First-principles data

Calculations on a Ga vacancy near the interface of Si3N4 on the polar faces of Al0.25Ga0.75N (3.2 Å into the Al0.25Ga0.75N from interface 1, the metal face, (0001), of Al0.25Ga0.75N against Si3N4, at a site bonded to 4 N) with TASK (remark: one site in one model; one charge is only metastable; the defect moves or rebonds away from this site; includes a wider rearrangement of the stack; a broken-symmetry spin state; the same calculation in HSE06 missed its lab check) yield a thermodynamic charge-state transition energy (+2/+1) from the valence band top of Al0.25Ga0.75N of -0.21 eV. With HSE06, we obtain for an N vacancy decorated with 2 F atoms in the interfacial region of Al2O3 on Al0.25Ga0.75N(0001) (distance from interface 1 1.5 Å, within Al0.25Ga0.75N, (0001) Ga-face in contact with Al2O3) (remark: one site in one model; a metastable level; includes a wider rearrangement of the stack; this method missed its lab check) a thermodynamic charge-state transition energy (+1/0) from the valence band top of Al0.25Ga0.75N of 3.47 eV and a thermodynamic charge-state transition energy (0/-1) from the valence band top of Al0.25Ga0.75N of 2.60 eV. Calculations on aluminum on the silicon site near the interface of SiO2 on polar-face Al0.25Ga0.75N (Al0.25Ga0.75N(0001) metal face/a-SiO2 interface 1, 1.7 Å into the SiO2, at a site bonded to 4 O) with HISS (remark: one site in one model; the same calculation in HSE06 missed its lab check) yield a thermodynamic charge-state transition energy (0/-1) from the valence band top of Al0.25Ga0.75N of 1.27 eV.